At the r²SCAN level, monoclinic Rb₂Zn₃O₄ (C2/c) shows an electron Fröhlich parameter αe of 1.68, an Eb (electron polaron) of 82 meV, an electron polaron mass of 0.41 m₀, a valence-band Fröhlich constant of 4.07, an E_bind of the hole polaron of 203 meV and a polaron effective mass mp* (holes) of 5.2 m₀.
According to r²SCAN, Zn5SeS4 (P3m1) (at 600 K) has a 50% thermal conductivity accumulation frequency of 48 cm^-1 and a 90% thermal conductivity accumulation frequency of 99 cm^-1.